Simulation summary

Zn2Ni11O13 in #71, (011) face, top layer half a plane of Ni, then O, Ni, O, Zn, O, Ni, O, Ni, O, Ni, O and Ni, from the bulk band edges
functional: r2SCAN+U
conduction band minimum below the vacuum level: 2.2 eV

NaPr2OsO6 in #14, (11-3) face, top layer O, then 2 O, from the bulk band edges
functional: DFT (r2SCAN)
remark: 4f levels left out
conduction band minimum below the vacuum level: 3.4 eV

Mg3WO6 in #148, (21-34) face, top layer MgO, then MgO2 and MgW2O5, from the bulk band edges
functional: DFT (r2SCAN)
conduction band minimum below the vacuum level: 3.3 eV

GdBi2O4I in #123, (102) face, top layer O, then O and GdBi2I, from the bulk band edges
functional: DFT (r2SCAN)
conduction band minimum below the vacuum level: 4.1 eV

CaFe2O(BO3)2 in #155, (0001) face, top layer half a plane of Ca, then O3B, from the bulk band edges
functional: hybrid DFT (HSE06)
conduction band minimum below the vacuum level: 1.2 eV

Ti2Ru3As2 in #160, (01-12) face, top layer half a plane of Ru, then As, from the bulk band edges
functional: DFT (r2SCAN)
conduction band minimum below the vacuum level: 4.0 eV

alpha-nickel molybdate, (110) face, top layer 2 O, then NiO, from the bulk band edges
functional: hybrid DFT (HSE06)
conduction band minimum below the vacuum level: 3.4 eV

Al2(B3O7)(OH) in Pnma, (011) surface, ending in Al over H, from the bulk band edges
functional: DFT (r2SCAN)
conduction band minimum below the vacuum level: 2.5 eV